Q: What does HSE06 give for monoclinic Ga2O3?
A: The calculated Eg^dir is 4.206 eV.
In the lab, it shows a smallest direct gap of 4.9 eV (β, ARPES).

Task: estimate the HSE06 result for Ac1 O6 Sc1 Te1 (P312, #149) (-1% [0001] uniaxial strain).
Answer: calculated Eg^dir 4.870 eV, elastic strain energy 0.549 meV per atom and σ (uniaxial, tension positive) -1.191 GPa

Task: estimate the B3LYP result for Al2 N1 P1 (Pmc21, #26) (-3% [010] uniaxial strain).
Answer: calculated Eg^dir 2.334 eV

Task: estimate the r²SCAN+D3(BJ) result for Hf1 O6 Zr2 (Cm, #8).
Answer: calculated Eg^dir 4.598 eV